Calculated properties

Calculations on a capacitor at V = 0 (film: wurtzite AlN (0001), both electrodes: NiSi2 (001) with Ni termination) (8 cation planes thick, fluorite-type NiSi2 strained to fit the film, abrupt single-domain model, planes counted from the interface that the polarization points away from) with r2SCAN+rVV10 (remark: not checked against measurements; an electrode reconstructed) yield a cation–anion polar displacement along the film normal in cation plane 7 of 0.58 Å and a cation–anion polar displacement along the film normal in cation plane 8 of 0.61 Å.
Calculations on I substituting for one Ni atom 4.0 Å beneath the (111) surface of ferromagnetic Ni with RPBE on rescaled rev-vdW-DF2 geometries (remark: the same calculation in rev-vdW-DF2 missed its lab check on pure metals) yield an E_sub (I from HI(g) − ½ H2(g), Ni to FM bulk Ni) of 2.78 eV.
Calculations on diffusion of the Sc self-interstitial along the coincidence interface of Al3Sc(111) with two sheets of graphene (matched at 3:16 surface cells, rotated by 30°, graphene strained by 1.8% and 1.8%) with rev-vdW-DF2 (remark: the same calculation in r2SCAN missed its lab check; an idealized interface; the defect's lowest form includes an antisite, and might come apart) yield an E_seg relative to the same defect in bulk Al3Sc (negative = bound) of -3.70 eV.
Calculations on a free-standing (100) film of 6 cation layers cut from monoclinic (P21/c) Hf0.5Zr0.5O2 (Hf and Zr in alternate planes, with 1 × (O replaced by 2 F) on each face per 27 Å² cell) with r2SCAN+rVV10 (remark: not checked against measurements; the k-mesh can miss a band edge) yield a bulk-referenced EA on the higher-vacuum-level side of the slab of 4.83 eV and a bulk-referenced electron affinity (lower-vacuum-level side) of 4.72 eV.
Calculations on the etch step *TiF2 + HF(g) → *TiF2-F + H (on 1 O) (HF splitting its H-F bond; once the site has reacted with 2 HF) on bare anatase TiO2(101) surface (1.16 nm² cell) with r2SCAN+rVV10 yield a titanium-fluorine distance in the transition-state geometry, for the bond that forms of 2.46 Å, a F-H separation at the saddle point (bond broken in the reaction) of 1.02 Å and a lower bound on the imaginary frequency of the transition state of 81 1/cm.
With ωB97M-V//ωB97X-D3(BJ), we obtain for CoFCl⁻ formation by electron attachment to gas-phase CoF2Cl with loss of a neutral fluorine atom (remark: not checked against measurements) a thermochemical threshold E_th(0 K) of 0.55 eV.
With HSE06 ΔSCF on r2SCAN+rVV10 geometries, we obtain for an I atom (in a molecule with no bond to the surface; bonded to C; accepting 2 H bonds from O) of intact adsorbed EtI on amorphous SiO2 bearing 4.1 OH groups per square nanometer (coverage 0.69 per nm²) (remark: its lab check passed, but had no case like this; one small patch, and a learned potential made the glass; the surface is metastable, as it has a lower form) an I 3d5/2 binding energy (referenced to the vacuum level of the adsorbate-free surface, calibrated to one measured line) of 626.14 eV.
With LAK, we obtain for O vacancy in amorphous Al2O3 stack with Mo(110) electrodes (8.9 Å from the electrode's outer plane at interface 1, in the amorphous Al2O3, at a site bonded to 3 Al, 8.9×10¹³ per cm²) (remark: one site in one model; unstable Bader basins) a number of electrons the electrode gains from the defect, from Bader analysis of -0.05.
With DFT-r2SCAN, we obtain for O at the Σ7 (111) twist grain boundary in fcc Cu (0.86 solute atoms per nm²) (remark: this method missed its lab check) a ΔE_seg of the lowest-energy segregation site vs. the most stable bulk Cu site (negative = favourable) of -0.79 eV.
With LAK on r2SCAN geometries, we obtain for an In atom (bonded to 6 O at 2.07 to 2.22 Å) in In-Ga-Zn oxide (amorphous, 1:1:2 metal atomic ratio) (defect-free, quenched sample 6) (remark: such values missed their lab check, which had only other elements; a learned potential made the glass) a ¹¹⁵In C_Q of 69 MHz.
With RPBE//r2SCAN+rVV10, we obtain for the reaction Cl* + H* → HCl(g) (recombinative desorption) at neighbouring atoms of two dimers in one row (Si-Cl and Si-H) on Si(001)-(2×1) with H on the surrounding sites and one subsurface C atom right under the reaction site (2.36 nm² cell) (remark: r2SCAN+rVV10 missed its lab check on barriers; the saddle may be that of another motion) an activation barrier of 2.68 eV, an activation energy of the reverse reaction starting from the adsorbed products of -0.11 eV and an overall reaction barrier, maximum energy rise from any state to a subsequent state, including product desorption of 2.79 eV.
With r2SCAN+rVV10, we obtain for lutetium-doped wurtzite GaN (16.7% of cation sites) ((0001) film at +2% biaxial strain, one quasi-random Ga40Lu8N48 cell) a density of 6.802 g/cm³, an effective polar phonon wavenumber perpendicular to c of 506 1/cm and an effective IR-active phonon frequency for E ∥ c of 457 1/cm.